First-principles data

With a dielectric-dependent hybrid + SOC, we obtain for the SrSn0.5Zr0.5O3/SrSn0.25Zr0.75O3 interface, (001) orientation, at the in-plane lattice constant of SrSn0.5Zr0.5O3 (remark: this method failed a lab check: barrier for electrons) a conduction band discontinuity ΔE_c (positive if higher in SrSn0.25Zr0.75O3) of -0.326 eV. With HSE06 + SOC, we obtain for Al0.375Ga0.625Sb/ZnTe on Al0.375Ga0.625Sb(110) (remark: this method failed a lab check: barrier for electrons) a conduction band discontinuity ΔE_c (positive if higher in ZnTe) of 0.220 eV.